First-principles data

r²SCAN+rVV10 gives K2Pd2Ge in R-3m an energy of formation of -0.3 eV per atom.
r2SCAN meta-GGA predicts that LiAg3In in P21/m has an energy of formation of -0.2 eV per atom.
r2SCAN meta-GGA gives YRu3B2 in P6/mmm an energy of formation of -0.5 eV per atom.
r²SCAN+rVV10 gives LaIn4 in Imma an energy of formation of -0.5 eV per atom.
r²SCAN+rVV10 gives Zr3TeCl7 in P3m1 an energy of formation of -2.0 eV per atom.
r2SCAN meta-GGA predicts that Ag8CdAl2 in C2/m has an energy of formation of 0.0 eV per atom.
r2SCAN meta-GGA gives Mg4Zr12N15 in Im-3m (without spin polarization) an energy of formation of -1.7 eV per atom.
r2SCAN meta-GGA predicts that Y2MgCu2 in P4/mbm has an energy of formation of -0.2 eV per atom.
DFT (PBEsol) predicts that ZnGaAsS in R3m has an energy of formation of -0.5 eV per atom.
r2SCAN meta-GGA gives In3Al8SbP12 in P1 an energy of formation of -0.5 eV per atom.
r²SCAN+rVV10 gives Cu3Se2S in Imm2 an energy of formation of -0.2 eV per atom.
r²SCAN+rVV10 gives La2PbHO in I-4m2 an energy of formation of -1.8 eV per atom.
HSE06 hybrid DFT predicts that NaAg3Ga20S32 in I-42m has an energy of formation of -0.8 eV per atom.
r2SCAN meta-GGA predicts that LuTiSb in I4/mmm has an energy of formation of -0.8 eV per atom.
r²SCAN+rVV10 predicts that Hg2SiS4 in I-42m has an energy of formation of -0.5 eV per atom.
r2SCAN meta-GGA gives CaMn4O8 in P21/c an energy of formation of -2.3 eV per atom.